Computed values

| Crystal | Space group | System | Functional | Remark | Volume per atom [A^3/atom] |
|---|---|---|---|---|---|
| AgCdHgBSe4 | I-4 | - | DFT (r2SCAN) | - | 24.0 |
| ordered Sn0.8Ge0.2Te | I4/mmm | +1.5% uniaxial strain along [001] | MS0 | - | 30.7 |
| LaAu2Zn2 | I4/mmm | - | MACE-MPA-0 (machine-learned potential) | - | 21.2 |
| K2TaAlO6 | Fm-3m | -1.5% uniaxial strain along [001] | PET-OMat-S (machine-learned potential) | - | 12.3 |
| Co4Ni5In | P4/mmm | - | DFT-PBEsol | - | 11.4 |
| TiNb2Sn | P4_2/mmc | - | DFT-PBEsol | - | 17.9 |
| La2FeNiO6 | R-3 | - | DFT-PBEsol | - | 11.2 |
| FeZn6 | Fm-3m | no spin | DFT (r2SCAN) | - | 14.1 |
| Ta5Mn4Co | P4/mmm | - | DFT (r2SCAN) | - | 14.2 |
| TaIr3Ga2 | P4/mmm | at 5 GPa | hybrid DFT (HSE06) | - | 14.1 |
| Ta4Si3P | R-3m | - | hybrid DFT (HSE06) | - | 16.6 |
| MgIn2SnAs4 | P1 | - | DFT (r2SCAN) | - | 28.0 |
| Pb2GeHgTe4 | Cmmm | - | DFT (LDA) | - | 29.6 |
| Ti5Ir | P4/mmm | - | hybrid DFT (HSE06) | - | 16.3 |
| Zn3N2 | Fmmm | -2.4% uniaxial strain along [001] | DFT-PBEsol | doubtful: it relaxed to a cell whose proportions differ from the given one's by over 8% | 11.4 |
| 2H-aluminium phosphide | - | -1.5% biaxial strain in the (0001) plane | GFN1-xTB (tight binding) | - | 21.0 |